Within r2SCAN meta-GGA, the yttrium aluminum silicide Y2Al3Si2 (space group C2/m) is found to have a Drude plasma frequency of 4.3 eV, an RMS Fermi speed of 0.71 ×10⁶ m/s, an Allen–Dynes logarithmically averaged phonon energy of 24 meV, an Allen–Dynes root-mean-square phonon frequency ω2 of 28 meV, a λ⟨ω²⟩ of 210 meV² and a phonon energy at which the cumulative electron-phonon coupling λ(ω) reaches half its total of 24 meV.
the holmium ruthenium silicide HoRuSi (space group Pnma) was studied in r2SCAN meta-GGA, where its a-axis plasma energy equals 2.1 eV, its plasma energy ħω_p in the b direction equals 3.7 eV and its ħω_p,c equals 3.0 eV.